Simulation summary

A surface O atom (bonded to 3 Y, and to Mo of the adsorbate; 0.8 Å below the adsorbate-free surface's top heavy atom) beside reacted MoO2Cl2 (split into ClMoO2 (on O and Y) and Cl (on Y)) on hydroxylated bixbyite Y2O3(111), with 3.1 bridging OH per nm² (coverage 0.52 per nm²) was studied in PBEsol ΔSCF on r²SCAN+rVV10 geometries (remark: its lab check passed, but had no case like this; other products may be lower), where its O 1s binding energy (referenced to the vacuum level of the adsorbate-free surface, calibrated to one measured line) equals 534.27 eV and its O 1s core-level shift with respect to the substrate line equals 1.12 eV. Within r²SCAN ΔSCF on r²SCAN+rVV10 geometries, a surface O atom (bonded to 2 H and Al; donating an H bond to O; level with the adsorbate-free surface's top heavy atom) beside intact adsorbed SiH2Cl2 on AlN(0001) slab with a mixed top termination of 75% Al–OH and 25% Al–H<sub>2</sub>O (coverage 1.00 × 10¹⁴ cm⁻²) (remark: its lab check passed, but had no case like this; the slab has an unscreened polarization field; the surface is metastable, as it has a lower form; the slab's own field lowers the top's lines by roughly 0.55 eV against the substrate's; at best metastable, as a reacted form is lower; a bond of the surface opens) is found to have an O 1s binding energy (referenced to the vacuum level of the adsorbate-free surface, calibrated to one measured line) of 538.35 eV.